## La<sub>2</sub>Pt<sub>4</sub>GeSb<sub>3</sub> [P-4m2, no. 115]
DFT-r2SCAN results
maximum ρλ over the transport axes: 33.1 ×10⁻¹⁶ Ω m²

## Ba8RhAu2 [C2/m]
r2SCAN+rVV10 results
elastic stiffness C44: 5.1 GPa
elastic stiffness C55: 2.9 GPa
elastic stiffness C66: 5.4 GPa
elastic stiffness C15: 2.2 GPa
elastic stiffness C25: -2.3 GPa
elastic stiffness C35: -0.1 GPa

## Rb<sub>4</sub>Ce<sub>3</sub>PaS<sub>8</sub> [R-3m, no. 166]
r2SCAN+rVV10 results
V/N: 29.2 Å^3/atom

## RbKEu2As2 [P4mm]
r2SCAN+rVV10 results
conduction-band effective mass parallel to the ab plane: 0.89 mₑ
m<sub>e</sub>*[001]: 0.66 mₑ

## La<sub>2</sub>ZnAl<sub>7</sub> [P-4m2, no. 115]
DFT-r2SCAN results
ε<sub>1</sub> at 633 nm: -1.3
absorptive part ε<sub>2</sub> of the complex permittivity for 633 nm light: 30

## Co<sub>5</sub>Ni<sub>2</sub>Ga [Amm2, no. 38]
DFT-r2SCAN results
cobalt 3d density of states at the Fermi energy per eV per cobalt atom: 0.93
nickel 3d density of states at the Fermi energy per eV per nickel atom: 0.63
gallium 4s density of states at the Fermi energy per eV per gallium atom: 0.045
gallium 4p density of states at the Fermi energy per eV per gallium atom: 0.24

## Sr2Fe3Sb(PO4)6 [R3]
r2SCAN+U results
opposite-spin valence band edge below the VBM: 0.18 eV
spin splitting between the conduction band edges: 0.11 eV

## Sr<sub>2</sub>AuO<sub>3</sub> [Immm, no. 71]
DFT-r2SCAN results
average QTAIM charge of Sr: 1.58 e
average QTAIM charge of Au: 0.61 e
average QTAIM charge of O: -1.26 e

## Ca<sub>3</sub>Co<sub>2</sub>Si<sub>4</sub>O<sub>14</sub> [C2/c, no. 15]
r2SCAN+U results
average QTAIM charge of Ca: 1.66 e
average QTAIM charge of Co: 1.69 e
average QTAIM charge of Si: 3.31 e
average QTAIM charge of O: -1.54 e

## Zn<sub>2</sub>SiO<sub>4</sub> [I-42m, no. 121]
DFT-r2SCAN results
splitting of the top two valence bands: 0.29 eV

## MnNi<sub>3</sub> [Cmmm, no. 65]
DFT-r2SCAN results
σ<sub>abs</sub>/V for a small spherical nanoparticle in water at λ = 400–700 nm: 16 μm²/μm³
σ<sub>abs</sub>/V for a small spherical nanoparticle in water at λ = 700–1350 nm: 5.0 μm²/μm³

## LaMnFeC<sub>2</sub> [I-4m2, no. 119]
DFT-r2SCAN results
average Bader volume of La: 19.8 Å3
average Bader volume of Mn: 9.1 Å3
average Bader volume of Fe: 9.6 Å3
average Bader volume of C: 12.3 Å3